Calculated properties

r2SCAN+rVV10 predicts that FeCo (110) with a Lu2O3 (110) overlayer (remark: an idealized interface; this method failed its lab check) has an ion-clamped inverse interfacial capacitance C_i⁻¹ of -0.3 m²/F and an excess equivalent oxide thickness Δt_eq at fixed ionic positions of -0.1 Å.
r2SCAN+rVV10 gives Cu (100) with a Si2N2O (110) overlayer (remark: an idealized interface; this method failed its lab check) an ion-clamped inverse interfacial capacitance C_i⁻¹ of -1.9 m²/F and an excess equivalent oxide thickness Δt_eq at fixed ionic positions of -0.7 Å.
r2SCAN+rVV10 gives Cu (110) with an YF3 (010) overlayer (remark: an idealized interface; this method failed its lab check) an ion-clamped inverse interfacial capacitance C_i⁻¹ of 2.2 m²/F and an excess equivalent oxide thickness Δt_eq at fixed ionic positions of 0.8 Å.
r2SCAN+rVV10 predicts that Fd-3m C(111) on Fm-3m CoSi2(111) (remark: an idealized interface; this method failed its lab check) has an ion-clamped inverse interfacial capacitance C_i⁻¹ of -3.2 m²/F and an excess equivalent oxide thickness Δt_eq at fixed ionic positions of -1.1 Å.